Simulation summary

Y6ScAlN8 [R-3m], neutral N interstitial, 48-atom cell, from the pure elements by DFT-HSE06 (remark: doubtful: it includes the strain energy of another functional's geometry) => E$_{f}$ 1.48 eV
ordered Rb$_{0.5}$Na$_{2.5}$As [Immm], neutral Na vacancy (2-fold site), 32-atom cell, from the pure elements by PET-OMat-S (machine-learned potential) => E$_{f}$ 1.24 eV
zirconium titanium molybdenum nitride (Zr$_{2}$TiMo$_{3}$N$_{6}$) [P312], neutral antisite Ti on the Mo sublattice (site 1 of 3), 36-atom cell, from the pure elements by DFT (LDA) (remark: doubtful: it includes the strain energy of another functional's geometry) => E$_{f}$ -2.06 eV
cadmium tin oxide (CdSn$_{7}$O$_{8}$) [Amm2], neutral Sn vacancy (site 5 of 5), 32-atom cell, from the pure elements by rVV10 => E$_{f}$ 3.91 eV
MgRh3B [Pm-3m], neutral B vacancy, 35-atom cell, from the pure elements by DFT-PBEsol => E$_{f}$ 1.11 eV
BaPd2Cu3 [P6/mmm], neutral Ba interstitial, 36-atom cell, from the pure elements by r2SCAN+SOC (remark: doubtful: it includes the strain energy of another functional's geometry) => E$_{f}$ 2.18 eV
Zn3Al2Te6 [R3], neutral Te vacancy (site 3 of 4), 33-atom cell, from the pure elements by DFT (LDA) (remark: doubtful: it includes the strain energy of another functional's geometry) => E$_{f}$ 3.03 eV
In$_{3}$Al$_{4}$P$_{6}$As [Cm], neutral In vacancy (site 3 of 3), 42-atom cell, from the pure elements by DFT (LDA) (remark: doubtful: it includes the strain energy of another functional's geometry) => E$_{f}$ 4.53 eV
strontium molybdenum fluoride (SrMoF$_{6}$) [P312], neutral Li in an interstitial position, 24-atom cell, from the pure elements by DFT-r2SCAN => E$_{f}$ -3.05 eV
strontium tantalum oxide (Sr$_{2}$TaO$_{4}$) [I4/mmm], neutral O vacancy (next to 1 Ta), 35-atom cell, from the pure elements by DFT-HSE06 (remark: doubtful: it includes the strain energy of another functional's geometry) => E$_{f}$ 5.48 eV
yttrium tin telluride (Y$_{10}$Sn$_{3}$Te$_{3}$) [P$\bar{6}$2m], neutral antisite Sn on the Te sublattice, 32-atom cell, from the pure elements by DFT-PBEsol => E$_{f}$ 0.68 eV
Mg$_{5}$HfAu$_{6}$ intermetallic [P$\bar{1}$], neutral antisite Hf on the Mg sublattice (site 1 of 3), 24-atom cell, from the pure elements by PET-OMAD-S (machine-learned potential) => E$_{f}$ 0.33 eV
zirconium titanium selenide (Zr$_{2}$TiSe$_{6}$), neutral antisite Se on the Ti sublattice in a sheet, 36-atom cell, from the pure elements by DFT-r2SCAN => E$_{f}$ 4.78 eV
strontium scandium telluride (SrSc$_{2}$Te$_{4}$) [P2$_{1}$/m], neutral Te vacancy (next to 4 Sc), 28-atom cell, from the pure elements by DFT-HSE06 (remark: doubtful: it includes the strain energy of another functional's geometry) => E$_{f}$ 3.86 eV
ordered Cd$_{0.375}$Hg$_{0.5}$Zn$_{0.125}$Te [Pm], neutral Te vacancy (site 6 of 8), 32-atom cell, from the pure elements by DFT-r2SCAN => E$_{f}$ 1.86 eV
yttrium ruthenium nickel phosphide (Y$_{2}$RuNi$_{3}$P$_{4}$) [P$\bar{4}$m2], neutral P vacancy (site 1 of 3), 30-atom cell, from the pure elements by DFT-r2SCAN => E$_{f}$ 0.71 eV